Simulation summary

We ran r2SCAN ΔSCF on HSE06 geometries on a Ga atom (bonded to 3 O at 1.86 to 1.98 Å and 1 Zn at 2.39 Å; 1.4 Å from the defect's centre; 0.6 Å into the amorphous InGa3Zn2O8 from the interface) at an O vacancy (charge 0; 0.2 Å into the amorphous InGa3Zn2O8 from the interface) in a stack of a-Al$_{2}$O$_{3}$ on a-InGa$_{3}$Zn$_{2}$O$_{8}$ (remark: atoms' shifts narrowly missed their lab check; one small model of the interface) and found that its Ga 2p chemical shift relative to the same atom in the absence of the defect is -0.83 eV.

We ran HSE06 ΔSCF on r2SCAN+rVV10 geometries on an N atom (in C9H17N2Zr; bonded to 2 C and Zr; N-C 1.44 Å, N-Zr 2.08 Å) of the adsorbed product of the step O-H* + ZrCp(NMe2)3 → O-Zr(C5H5)(NMe2)2* + HNMe2 on hydroxyl-terminated monoclinic HfO$_{2}$ ($\bar{1}$11) (terminal OH: 2.3 nm⁻², bridging OH: 2.3 nm⁻², H$_{2}$O: 2.3 nm⁻²) (surface concentration Γ = 0.76 nm⁻²) (remark: its lab check passed, but had no case like this; the product may have lower forms) and found that its N 1s binding energy (referenced to the vacuum level of the adsorbate-free surface, calibrated to one measured line) is 402.29 eV.

When Cl on As's site in InAl3As4 (space group P-43m) (an ordered alloy) is calculated with HSE, the shortest Cl–Al separation, defect charge +2 is 2.56 Å, the off-center distance of the Cl dopant, charge state +2 is 0.16 Å, the shortest Cl–Al separation, defect charge 0 is 2.34 Å and the off-center distance of the Cl dopant, charge state 0 is 1.08 Å.

When B on Ge's site next to a vacancy of Ge in diamond-cubic Ge (space group Fd-3m) (net spin 1 μB at charge -2 and 0 μB at charge -3) is calculated with DD-r2SCAN (remark: the pair isn't bound at some charges; less sure for a partly filled level; depends on the cell's size), the triple acceptor level (2-/3-) above E$_{v}$ is 0.59 eV and the triple acceptor level (2-/3-) below E$_{c}$ is 0.11 eV.

When an In atom (bonded to 5 O at 2.04 to 2.24 Å) in a-In–Ga–Zn–O with cation ratio In:Ga:Zn = 3:1:1 (pristine, quenched model 5) is calculated with r²SCAN (remark: such values missed their lab check, which had only other elements; a learned potential made the glass), the C_Q (e²qQ/h) of ¹¹⁵In is 168 MHz and the η$_{Q}$ is 0.37.

When a single Cl atom on a freestanding 1H-WSe$_{2}$ monolayer with one Se vacancy in the top surface is calculated with HSE06-D3(BJ) on r2SCAN+rVV10 geometries (remark: r2SCAN+rVV10 missed the one such barrier measured; bonds of the sheet break open; the atom probably desorbs more easily than it passes; partly strain, at r2SCAN+rVV10's lattice constant), the top-to-bottom penetration barrier from the landing site is 7.25 eV and the below-to-above crossing barrier from the landing site is 4.97 eV.

When the reaction Sc(N(CH3)2)2* → Sc(N(CH3)2)* + N(CH3)2* on Sc/Si-terminated ScSi(010) (axes c < a < b) is calculated with harmonic transition-state theory on RPBE//rev-vdW-DF2 (remark: the saddle has no imaginary mode on a rigid slab), the log₁₀ of the forward rate constant k$_{f}$ (s⁻¹) at 200 °C is 1.5, the log₁₀ of the forward rate constant k$_{f}$ (s⁻¹) at 300 °C is 3.6, the log₁₀ of the forward rate constant k$_{f}$ (s⁻¹) at 400 °C is 5.1 and the log10 of the reverse rate constant in s⁻¹ at 300 °C, per site at unit coverages is 9.1.

We ran r2SCAN+rVV10 on the ligand transfer F* + AlCl3 → Cl* + AlFCl2, which hands Cl to a top Ga atom (originally bonded to 5 F) on GaF$_{3}$(01$\bar{1}$2) (5-fold-coordinated site) (simulation cell with a 2.01 nm² cross-section parallel to the surface) (remark: not checked against measurements; the ligand ends on another atom) and found that its energy of the separated products relative to the separated reactants is -0.44 eV.